## wurtzite-derived Mg₂SbN₃ (100) surface (Cmc2₁, no. 36), 5.1 Å thick film
r²SCAN results
surface energy: 1.4 J/m²

## CuAsO₄ (I4₁md, no. 109)
r²SCAN results
lattice constant a: 6.314 Å
lattice constant c: 5.743 Å
density: 5.873 g/cm³
mean distance to the nearest neighbour: 1.820 Å
shortest distance between two atoms: 1.796 Å

## Pd3Ge4 (R-3m)
r²SCAN results
density of states within about 0.2 eV of the Fermi level: 0.371 states/eV per atom

## Mg-Y-Cu compound Mg₂Y₂Cu (Ibam, no. 72), (100) slab, 12.7 Å thick film
r2SCAN+D3(BJ)+SOC results
work function: 2.9 eV

## Cr3Pd (Pm-3n)
MS1 results
density of states within about 0.4 eV of the Fermi level: 1.331 states/eV per atom

## potassium sodium niobium oxide K₃NaNb₄O₁₂ (Im3̄m, no. 229)
GGA-PBEsol results
highest zone-centre vibration of the computed cell: 859.4 cm⁻¹

## HfSn₃S₂Se₆ (Pm, no. 6), substitutional Cl impurity at the S site (Cl_S) (next to 3 Sn), 1 of 8 replaced
r2SCAN+D3(BJ) results
lattice constant a: 6.588 Å
lattice constant b: 3.772 Å
lattice constant c: 12.27 Å
mean distance from the doped site to its 3 nearest neighbours: 2.804 Å
change in volume per atom: -0.167 %

## calcium manganese mercury oxide Ca₄MnHgO₆ (C2/m, no. 12)
DFT-LDA results
volume: 13 Å³ per atom